We ran PET-OMat-S (machine-learned potential) on Mg4SiGe3P2As6 in P1 (-0.75% uniaxial strain along [001]) and found that its E_strain is 0.336 meV/atom and its σ (uniaxial, tension positive) is -0.559 GPa.

We ran PET-OMat-S (machine-learned potential) on tetragonal Ta2Ir in I4/mmm, No. 139 and found that its GH is 34.37 GPa, its Hill-averaged Young's modulus is 97.96 GPa, its elastic tensor component C11 is 308.9 GPa, its elastic tensor component C12 is 136.9 GPa, its elastic tensor component C13 is 192.4 GPa and its elastic tensor component C33 is 313.8 GPa.

When orthorhombic SbS3 in Cmcm, No. 63 is calculated with MACE-MPA-0 (machine-learned potential) (remark: doubtful: it includes the strain energy of another functional's geometry), the heat of formation is 0.03 eV atom⁻¹.

When orthorhombic MgCd2Y3Au2Ag in Ama2, No. 40 is calculated with r²SCAN+rVV10, the heat of formation is -0.63 eV atom⁻¹.